DFT results

Experimentally, ZnSe (F-43m) has a defect level above the valence band of 2.26 eV (for Cr, acceptor (-/0), substitutional on cation site) and a defect level above the valence band of 2.1 eV (for Cr, acceptor (-/0), substitutional on cation site).
Q: What does DD-r2SCAN give for a chromium-for-zinc substitution (CrZn) in sphalerite zinc selenide (net magnetization 4 μB (q = 0), 5 μB (q = -1))?
A: The transition level above valence band (0/-1) is 2.28 eV and the transition level below conduction band (0/-1) is 0.53 eV.

Q: What does harmonic transition-state theory on r2SCAN+rVV10//rev-vdW-DF2 give for the reaction MoH2(EtCp)2* → MoH(EtCp)2* + H* on Mo(110) precovered with 1.7 (EtCp) per nm² (periodic surface cell of 1.75 square nanometres) (remark: the same calculation in rev-vdW-DF2 missed its lab check on clean surfaces' barriers; may be too fast, as any rise to the separated fragments isn't counted)?
A: The log10 of the reaction probability per collision from the gas (300 °C, if the layer doesn't block it) is 0.0.